First-principles data

compound	space group	system	experiment	theory	remark	result
Ga3BP4	R3m, no. 160	at 5 GPa	-	DFT-PBEsol	-	change in cell volume -4.638 %
ordered Ta1.5Nb0.5Ni	Fmm2, no. 42	-	-	DFT-PBEsol	-	compression modulus 227 GPa
LiYAuGa	F-43m, no. 216	-	-	MS-B86bl	-	hole effective mass mh* harmonically averaged over directions 0.272 mₑ
Re2CoSn3	Cmmm, no. 65	-	-	DFT-r2SCAN	doubtful: the cells may be in different spin or electronic states, so their differences needn't come from the stated change	density of states within about 0.2 eV of the Fermi energy 0.705 states/eV per atom
hydrogen	Pa-3, no. 205	at 1 GPa	H2 (solid, P63/mmc) at ambient pressure: band gap = 15.0 eV (solid molecular hydrogen)	SCAN+rVV10	-	calculated band gap 9.2 eV
SrNiSi2	C2/m, no. 12	-	-	DFT-r2SCAN	-	length of lattice vector a 6.776 Å; unit-cell parameter b 3.908 Å; c 6.150 Å; calculated density 4.440 g/cc; mean NN distance 2.551 Å; Sr–neighbour distance averaged over the 20 closest atoms 3.566 Å
Sc4In3N7	R3m, no. 160	-	-	DFT-PBEsol	doubtful: two programs disagree under PBEsol	lattice contribution to the c-axis thermal conductivity at 300 K 6.430 W/mK
Ti6Nb4CoPd	I4/mmm, no. 139	-	-	DFT-HSE06	-	density of states within about 0.4 eV of the Fermi energy 1.033 states/eV per atom